Simulation summary

## Ga2S3 in R-3m
HSE06 results
remark: or more
minimum vertical separation between the two lowest conduction bands near the CBM (HSE06): 3 eV

## NaGaGeO4 in Pnma, No. 62, carriers: electrons
HSE06 results
minimum vertical separation between the two lowest conduction bands near the CBM (HSE06): 1.63 eV
minimum vertical separation between the two lowest conduction bands near the CBM (HSE06, up to 5 eV): 1.63 eV

## ZrTeSe2 in P21/m, No. 11, carriers: both
HSE06 results
minimum vertical separation between the two lowest conduction bands near the CBM (HSE06): 0.45 eV
minimum vertical separation between the two lowest conduction bands near the CBM (HSE06, up to 5 eV): 0.45 eV
HSE06 hole effective mass along the lightest direction: 0.18 m0
largest eigenvalue of the HSE06 hole effective mass tensor: 2.51 m0
density of states effective mass of holes calculated with the HSE06 hybrid functional: 0.96 m0
assured m*_DOS,h (HSE06): 0.96 m0

## TlAlF6 in Fm-3m, No. 225
HSE06 results
remark: or more
minimum vertical separation between the two lowest conduction bands near the CBM (HSE06): 3 eV
minimum vertical separation between the two lowest conduction bands near the CBM (HSE06, up to 5 eV): 5.00 eV

## Zn4In2As3I5 in Pmm2, No. 25, carriers: both
HSE06 results
minimum vertical separation between the two lowest conduction bands near the CBM (HSE06): 0.78 eV
minimum vertical separation between the two lowest conduction bands near the CBM (HSE06, up to 5 eV): 0.78 eV
HSE06 hole effective mass along the lightest direction: 0.10 m0
density of states effective mass of holes calculated with the HSE06 hybrid functional: 0.68 m0
assured m*_DOS,h (HSE06): 0.68 m0
HSE06 hole complexity factor: 4.4

## ZnInON in Pca21
HSE06 results
remark: or more
minimum vertical separation between the two lowest conduction bands near the CBM (HSE06): 3 eV

## HgSnF6 in R-3, No. 148
HSE06 results
remark: or more
minimum vertical separation between the two lowest conduction bands near the CBM (HSE06): 3 eV
minimum vertical separation between the two lowest conduction bands near the CBM (HSE06, up to 5 eV): 5.00 eV

## SrPbSe2 in I41/amd, No. 141, carriers: both
HSE06 results
minimum vertical separation between the two lowest conduction bands near the CBM (HSE06): 0.00 eV
minimum vertical separation between the two lowest conduction bands near the CBM (HSE06, up to 5 eV): 0.00 eV
HSE06 hole effective mass along the lightest direction: 0.19 m0
largest eigenvalue of the HSE06 hole effective mass tensor: 4.76 m0
density of states effective mass of holes calculated with the HSE06 hybrid functional: 1.61 m0
assured m*_DOS,h (HSE06): 1.61 m0

## alpha-Zn3P2 in P42/nmc, No. 137, carriers: both
HSE06 results
minimum vertical separation between the two lowest conduction bands near the CBM (HSE06): 0.03 eV
minimum vertical separation between the two lowest conduction bands near the CBM (HSE06, up to 5 eV): 0.03 eV
HSE06 hole effective mass along the lightest direction: 0.46 m0
largest eigenvalue of the HSE06 hole effective mass tensor: 0.47 m0
density of states effective mass of holes calculated with the HSE06 hybrid functional: 1.07 m0
assured m*_DOS,h (HSE06): 1.07 m0

## InO(NO3) in R-3, No. 148, carriers: electrons
HSE06 results
minimum vertical separation between the two lowest conduction bands near the CBM (HSE06): 1.56 eV
minimum vertical separation between the two lowest conduction bands near the CBM (HSE06, up to 5 eV): 1.56 eV
limited electron m*_DOS (HSE06): 0.75 m0

## SrZnO2 in P3m1, No. 156
HSE06 results
remark: or more
minimum vertical separation between the two lowest conduction bands near the CBM (HSE06): 3 eV

## PbF2 in Fm-3m, No. 225
HSE06 results
remark: or more
minimum vertical separation between the two lowest conduction bands near the CBM (HSE06): 3 eV

## MgZnGeO4 in P4122, No. 91, carriers: electrons
HSE06 results
minimum vertical separation between the two lowest conduction bands near the CBM (HSE06): 2.3 eV
minimum vertical separation between the two lowest conduction bands near the CBM (HSE06, up to 5 eV): 2.30 eV